Calculated properties

- LiZrNO [P-6m2]: PET-MAD-S 1.6 (machine-learned potential) shear modulus (Hill average) 69.20 GPa, Young's modulus (Hill average) 181.9 GPa, elastic constant C11 232.0 GPa, elastic constant C12 171.2 GPa, elastic constant C13 60.18 GPa, elastic constant C33 429.3 GPa
- orthorhombic Sr₂PtP [#38]: DFT-HSE06 bulk modulus 52 GPa
- HgZn4S5 [I-4], -0.8% biaxial strain in the (001) plane: r2SCAN0 calculated band gap 3.5 eV
- monoclinic SrIn₂O₄ [#11]: DFT-PBEsol mean electronic relative permittivity 4.196, long-wavelength refractive index (mean over directions) 2.049
- rhombohedral Lu₆NbO₁₂ [#148]: MACE-MPA-0 (machine-learned potential) volume 13 Å³ per atom
- PtN2 [Pa-3], +1.5% uniaxial strain along [001], other dimensions held: MACE-MPA-0 (machine-learned potential) energy relative to the unstrained cell 3.318 meV/atom, uniaxial stress, positive in tension 7.101 GPa
- orthorhombic LaZnSi [#47]: DFT-PBEsol formation energy -0.6 eV per atom
- tetragonal ordered Mg₀.₂₅Cd₀.₅Zn₀.₂₅S [#111]: PET-OMAD-S (machine-learned potential) shear modulus (Hill average) 20.45 GPa, Young's modulus (Hill average) 55.31 GPa, elastic constant C11 78.96 GPa, elastic constant C12 54.12 GPa, elastic constant C13 54.45 GPa, elastic constant C33 77.51 GPa
- Cd4SSeTe2 [P3m1]: OFR2 hole mass (harmonic mean over directions) 0.208 m_e
- tetragonal NaBe₄As₃ [#123]: DFT-PBEsol elastic constant C11 151.5 GPa, elastic constant C12 3.61 GPa, elastic constant C13 18.36 GPa, elastic constant C33 77.84 GPa, elastic constant C44 -4.92 GPa
- rhombohedral GaBiTe₂ [#166]: DFT-PBEsol formation energy -0.2 eV per atom
- rhombohedral Zr₂CSb [#166]: DFT-PBEsol elastic Debye temperature 319.6 K